First-principles data

With r2SCAN meta-GGA, we obtain for a neutral Rh-on-Mg antisite (12-fold site) in Mg2ZrRh (C2/m) (32-atom cell) a N(E) within ~0.4 eV of E$_F$ of 0.548 states/eV per atom.

Calculations on Pt$_6$Rh$_2$CoSc$_3$ (C2/m, No. 12) with HSE06 hybrid DFT (remark: doubtful) yield an E$_{form}$ of -1.11 eV per atom.